Simulation summary

PBEsol ΔSCF on r2SCAN+rVV10 geometries gives a C atom (in C5H7O2; bonded to O and 2 C; one of 2 alike) of reacted acetylacetone (enol) (split into C5H7O2 (on Zn) and H (on O)) on bare w-ZnO(10-10) (adsorbate coverage of 0.75 per nm²) (remark: not checked against measurements; other products may be lower; less sure, as electrons probably drifted into a level that the hole pulls down) a core-electron binding-energy shift of C 1s relative to C bonded to O and 2 C in Hacac vapour, C–O 1.25 Å, C–C 1.43 to 1.50 Å of -0.96 eV.

r2SCAN on HSE06 geometries predicts that a defect pair of an O-site vacancy and a Nb-for-Hf substitution in monoclinic hafnia (charge 0, spin 1/2, on the O site with 4 Hf at a mean 2.20 Å, about C1 symmetry, nucleus: Nb with 6 O at 2.04 to 2.24 Å, part of the defect and with the most spin) (remark: transition-metal guests' couplings missed their lab check; the orbital term is left out, and may be large; in a test radical the isotropic part was over 25% off the all-electron value) has an anisotropic hyperfine constant b of ⁹³Nb (A∥ = a + 2b) of -78.6 MHz.

RPBE gives Mg at the [1-10]-tilt Σ11 (113) symmetric grain boundary in fcc Rh (areal solute density 1.19 atoms/nm²) (remark: the same calculation in r2SCAN missed its lab check) a segregation energy at the most stable site, relative to the most stable site in bulk Rh (negative = bound) of -0.21 eV.

PBE0-D3(BJ)/SMD//B3LYP-D4 predicts that the Ge–H bond of GeH2(GeH3)–H, a germanium cluster model, cleaved by HF2⁻ with NH4⁺ in water (3 extra explicit H2O, [preassociated etchant] = 1 M, direct route, no adduct) (remark: this method missed its lab check; ωB97M-V's barriers for Ge and SiGe are far above those from measured etch rates) has an effective activation Gibbs energy at 25 °C (maximum rise above the lowest preceding minimum, reactants included) of 123.6 kJ/mol and a log10(k_Eyring/s⁻¹) per bond at 25 °C with 1 mol/L pre-associated etchant of -8.9.

r2SCAN predicts that the Cr impurity in the bcc-Mo Σ3(110) twist GB (solute at the Mo site with the most free volume, 1 atom per 0.84 nm²) (remark: this method missed its lab check) has a segregation energy relative to a substitutional site in bulk Mo (negative = favorable segregation) of 0.03 eV.

r2SCAN gives I migration by the interstitial mechanism in IrO2 (P42/mnm) (at the highest saddle for diffusion along [001], I next to 6 O and 6 Ir) a shortest iodine-oxygen distance of 2.21 angstrom, a shortest iodine-iridium distance of 2.49 angstrom, a distance from I to the nearest ideal O lattice site of 1.64 angstrom and an I jump distance of 1.59 angstrom.

harmonic transition-state theory on rev-vdW-DF2 predicts that adsorbed CH3CH2CH3 → adsorbed CH3CHCH3 + adsorbed H on θ-CuAl2(101) with Al/Cu termination (remark: this method missed its lab check on barriers) has a log10 kf(200 °C) in s⁻¹ of -2.1, a log10 kf(300 °C) in s⁻¹ of 0.3, a log10 kf(400 °C) in s⁻¹ of 2.1, a base-10 logarithm of the per-site reverse rate constant in s⁻¹ at 300 °C and unit coverages of 2.2 and a log10 of the probability of reaction per surface impingement from the gas at 300 °C of -12.4.

r2SCAN gives an O atom (bonded to 2 Ga and 1 Zn; 2.89 Å from the defect) at an O vacancy (charge 0; the missing O was bonded to 2 Ga and 1 Zn; nearest metals Ga at 1.6 Å, Ga at 1.7 Å, Zn at 2.7 Å, Ga at 3.4 Å and Zn at 3.5 Å) in amorphous In-Ga-Zn oxide (In:Ga:Zn = 2:3:1) (remark: such values missed their lab check; a learned potential made the glass) a ¹⁷O QCC (C_Q) of 6.05 MHz and a quadrupolar asymmetry parameter ηQ of 0.69.

PBEsol on HSE06 geometries predicts that a defect pair of an O-site vacancy and a Ga-for-Hf substitution in HZO (HfZrO4) (Pc) (polar orthorhombic phase, Hf and Zr in alternate (001) planes, charge -2, spin 1/2, on the O site with 2 Hf and 1 Zr at a mean 2.11 Å, about C1 symmetry, nucleus: Zr with 7 O at 2.04 to 2.25 Å, 3.52 Å from the atom with the most spin) (remark: hardly checked against measurements for such a metal; the orbital term is left out, and may be large; the isotropic part lacks core polarization) has a ⁹¹Zr dipolar hyperfine term T (A∥ = a_iso + 2T) of -0.96 MHz.

PBEsol on HSE06 geometries gives interstitial vanadium (V, which isn't a vacancy) in zinc-blende SiGe (F-43m) (an ordered alloy, charge +1, spin 2, about Td symmetry, nucleus: Ge with 4 Si at 2.40 Å, 6.21 Å from the atom with the most spin, mean of 24 alike) (remark: the ground state is unsure; not a gapped ground state in this method) a ∫(ρ↑ − ρ↓) dV over the atom's Voronoi cell of 0.007 electrons.

r2SCAN+rVV10 predicts that the etch step (*O)3Si(CH3) + HF(g) + HF(g) → (*O)2SiF(CH3) + *OH + HF(g) (HF breaking the Si-O back bond, with a second HF as the proton's relay) on α-cristobalite SiO2(101) with a surface Si-CH3 density of 4.9 nm⁻² (1.63 nm² supercell) has a post-reaction outward dipole of the simulation cell minus that of the pre-reaction surface (any gas-phase product excluded) of -0.01 e Å.

r2SCAN+rVV10 gives one Al adatom at the A step of Au(111), the step with a square microfacet (remark: this method missed its lab check on barriers; the adatom is metastable, as it's lower once it enters or rearranges the surface) an activation energy for adatom hopping on the upper terrace of 0.073 eV, a ledge diffusion barrier, hopping at the foot of the step of 0.701 eV, a downhill hopping barrier across the step, from the upper edge of 0.132 eV and an Ehrlich-Schwoebel (ES) barrier, hopping mechanism, as descent saddle minus terrace saddle of 0.059 eV.

r2SCAN predicts that a Pd-for-Zr substitution in monoclinic zirconium dioxide (P21/c) (total magnetic moment 2 μB for q = +2 and 1 μB for q = +1, metastable configuration at q = +1) (remark: the same atoms are lower as another defect; one charge would lose its carrier to a band; the host also self-traps holes; from an extrapolated curve; such barriers missed their lab check, and real ones can be far lower) has a classical activation energy for hole capture at charge +1, from the CC diagram of 0.25 eV and a Marcus hole-capture barrier, q = +1 of 0.25 eV.

ωB97M-V/C-PCM//B3LYP-D4 gives the aqueous cleavage of the Si-O bond of Si(CH=CH2)(CH3)2-OSiH3 (a cluster model of a silylated oxide or low-k film) by water (helped by H3PO4) (plus 3 explicit H2O, etchant conc. 1 M, proceeding associatively) (remark: this method missed its lab check; in ωB97M-V/SMD it lies below a neighboring minimum, so is no barrier from that side) a ΔG_TS2 (Si-O breaking + 2 H transfers, T = 25 °C, relative to the free reactants) of 111.8 kJ/mol.

r2SCAN+rVV10 on rev-vdW-DF2 geometries gives an ordered monolayer of the phosphonic acid C12H24F3O3P (R-PO(OH)2 → RPO3H* + ½ H2, R = 12,12,12-trifluorododecyl) on clean Ta(110) single-crystal surface (remark: not checked against measurements; a small difference, which magnifies errors) an incremental reaction energy per added molecule (3.26 → 3.72 nm⁻², negative if exothermic) of -1.7 eV and an incremental reaction energy per added molecule (3.72 → 4.35 nm⁻², negative if exothermic) of -3.8 eV.

r2SCAN ΔSCF on r2SCAN+rVV10 geometries gives an F atom (bonded to C, and to Al of the surface) of intact adsorbed CH3F on clean (0001) face of Al2O3 in the alpha phase (adsorbate coverage of 0.73 per nm²) (remark: not checked against measurements; less sure, as electrons probably drifted into a level that the hole pulls down) a F 1s XPS chemical shift referenced to the F atom bonded to C in the free CH3F molecule of 1.15 eV and a final-state effect on the F 1s core-electron binding energy shift from F bonded to C in gaseous CH3F of -1.54 eV.

rev-vdW-DF2 gives RuH2(PF3)4* dissociation to RuH(PF3)4* + H* on the (100) face of Al-terminated RuAl carrying 4.3 C2H5 per nm² (1.61 nm² surface supercell) (remark: this method missed its lab check on clean surfaces' barriers; an adsorbed state may be short-lived; only a state on top of the layer, and a chemisorbed one may have been missed; the program warned about an electronic state) a forward barrier Ea,fwd, referenced to the adsorbed reactant of 1.29 eV.

r2SCAN on r2SCAN+rVV10 geometries predicts that a Ga atom (bonded to 3 Cu of the surface) of reacted GaI3 (split into GaI (on Cu) and 2 × I (on Cu)) on uncovered (111) face of copper (adsorbate coverage of 1.14 per nm²) (remark: other products may be lower) has a Bader atomic charge q(Ga) in the electronic ground state of 0.38 e, a final-state Bader charge of Ga, including the core-hole charge of 0.30 e and a Bader electrons gained by the adsorbate upon core-hole creation (overestimates the charge transfer) of 1.03.

HSE06 on r2SCAN geometries gives a Ga atom (bonded to 4 O; 3.34 Å from the defect) at an O vacancy holding one H (charge -1; as H on metal; the missing O was bonded to 3 Ga; nearest metals Ga at 1.6 Å, Ga at 1.7 Å, Ga at 2.2 Å, Ga at 3.2 Å and Ga at 3.3 Å) in amorphous gallium zinc oxide with an atomic Ga:Zn ratio of 5:1 (remark: such values missed their lab check; a learned potential made the glass; metals trap two of the electrons) a ⁷¹Ga quadrupolar coupling constant C_Q of 17.1 MHz.

RPBE//rev-vdW-DF2 gives the reaction SiH3CH3* → SiH2CH3* + H* on Si-terminated TaSi2(10-12) precovered with 7.9 CH3O per nm² (1.53 nm² cell) (remark: the layer has a lower arrangement that the search missed; the surface itself rearranges; counts from the reactant's rearranged layer; the top may be too high, as its layer is in a higher form than the reactant's; the search may have missed a lower arrangement of the layer; may include a further rebuilding of the surface; the barrier may be far too high, as the top wasn't joined to the reactant; any barrier to entering the layer is left out; no saddle, as the path falls straight to the products) a maximum energy along the proposed reaction path, relative to the gas-phase reactant of 1.66 eV.

PBE0-D3(BJ)//ωB97X-D3(BJ) predicts that the gas-phase dissociative electron attachment e⁻ + PtCpMe3 → PtMe3⁻ + Cp (remark: not checked against measurements) has a thermodynamic threshold energy at 0 K of 1.29 eV.

HSE06 gives a Cr-for-Ga substitution in gallium phosphide (GaP) (charge -2, spin 5/2, about Td symmetry, nucleus: P with 4 Ga at 2.35 to 2.36 Å, 9.74 Å from the atom with the most spin, mean of 12 alike) a ∫(ρ↑ − ρ↓) dV over the atom's Voronoi cell of 0.002 electrons.

HSE06-D3(BJ)//r2SCAN+rVV10 with a ωB97M-V cluster correction gives the etch step (*Si)Si(OH)3 + H2O2(g) → *Si(OH) + Si(OH)4(g) (H2O2 breaking the last Si-Si back bond; once the site has reacted with 2 H2O) on H-terminated Si(110) (one H per surface Si atom) (1.25 nm² supercell) (remark: not checked against measurements; may include the relief of strain in an etched pit) a ΔE_rxn with reactants and products at infinite separation of -6.63 eV, a ΔE_rxn from isolated reactants to adsorbed products (before desorption) of -7.28 eV and a desorption energy of the gas-phase product of 0.65 eV.

DD-PBE0 on r2SCAN geometries gives interstitial Ru in amorphous ZrSiO4 (total cell charge 0, mean over cells of the lowest-energy site) (remark: not checked against measurements; a learned potential made the glass) a solution energy relative to a free Ru atom of -2.08 eV.